W2Mo2Si7Ge (I4mm) by GGA-PBEsol -> electronic density of states near the Fermi level (within about 0.4 eV) 0.138 states/eV per atom, arithmetic mean of the Voigt and Reuss shear moduli 190.4 GPa, Young's modulus E in the Hill approximation 443.7 GPa, Γ-point frequency of the computational cell's topmost phonon branch 435.9 cm-1, formation energy referenced to the P4/mmm phases of WMoGe4 and WMoSi4 7.932 meV/atom, polycrystalline Poisson's ratio ν (Hill average) 0.165
MoTiSiGe3 (C2, No. 5) by GGA-PBEsol -> electronic density of states near the Fermi level (within about 0.4 eV) 0.461 states/eV per atom, Γ-point frequency of the computational cell's topmost phonon branch 350.7 cm-1
YAg4Zn2 (I4/mmm, No. 139) by LDA -> electronic density of states near the Fermi level (within about 0.4 eV) 0.412 states/eV per atom
Sc6NiRu2Ir3 (C2/m, No. 12) by HSE -> electronic density of states near the Fermi level (within about 0.4 eV) 0.264 states/eV per atom, formation energy referenced to the P4/mmm phases of Sc2RuIr and Sc2NiIr -30.54 meV/atom
Ba2Ca2GaSn (P-1) by r²SCAN -> electronic density of states near the Fermi level (within about 0.4 eV) 0.717 states/eV per atom, Γ-point frequency of the computational cell's topmost phonon branch 170.2 cm-1, formation energy referenced to the C2/m phases of BaCaGa and BaCaSn -5.206 meV/atom
SrPdMnSiGe (C2) by HISS -> electronic density of states near the Fermi level (within about 0.4 eV) 0.311 states/eV per atom, spin polarisation of the electronic states near the Fermi level 15.51 %, highest spin magnetic moment among all atomic sites 4.405 μB
rock-salt niobium carbide (Fm-3m, No. 225) by HSE -> electronic density of states near the Fermi level (within about 0.4 eV) 0.282 states/eV per atom
ZrScAg8 (P4/m, No. 83) by HSE -> electronic density of states near the Fermi level (within about 0.4 eV) 0.222 states/eV per atom, Γ-point frequency of the computational cell's topmost phonon branch 208.1 cm-1, formation energy referenced to the I4/m phases of ZrAg4 and ScAg4 -10.17 meV/atom